Computed values

compound; symmetry; system; theory; remark; electron affinity (EA) [eV]
ordered Sb2Se1.5Te1.5; #8; free-standing 2D crystal, 2-layer slab; DFT (LDA); doubtful; 4.95